Calculated properties

With HSE06 (partly with r²SCAN force constants) + T-matrix and Boltzmann transport, we obtain for interstitial Ni in 3C-SiC (space group F-43m) (q = +1, S = 1/2, n_def = 1 × 10²⁰ cm⁻³, no scattering by free electrons or holes) (remark: the same calculation in r2SCAN missed its lab check on dopants that give free carriers; the defect's scattering is probably a little low; leaves out scattering by the defect's spin or reorientation; may not be converged in the phonon mesh) a lattice thermal conductivity at 300 K with defect scattering from force-constant changes only (defect mass neglected) of 260 W m-1 K-1.

With r²SCAN + T-matrix and Boltzmann transport, we obtain for K replacing In in InP (indium phosphide) (off-centre K configuration with q = -2, phonon–electron scattering omitted) (remark: this method missed its lab check on dopants that give free carriers; the defect's scattering is probably a little low) a lattice contribution to the thermal conductivity at 300 K with 1 × 10¹⁷ defects per cm³ of 62.8 W m-1 K-1, a k_L (300 K, defect conc. 1e18 cm⁻³) of 54.1 W m-1 K-1, a κ_lat(300 K) at a defect concentration of 1×10¹⁹ cm⁻³ of 33.8 W m-1 K-1, a κ_L at 300 K with 1 × 10²⁰ defects/cm³ of 16.0 W m-1 K-1 and a κ_ph (T = 300 K, n_def = 1 × 10²¹ cm⁻³) of 5.90 W m-1 K-1.